First-principles data

r2SCAN+rVV10 gives SrLa2Y5NiBi6S2 (P6_3mc) a D_calc of 7.41 g/cm^3, an E_coh per atom of 4.80 eV atom⁻¹ and a DOS at EF of 0.21 per eV per atom.
DFT-HSE06 gives Pb8Tc2O11 (P4/nnc) a computed minimum vertical gap between the valence and conduction bands of 1.09 eV.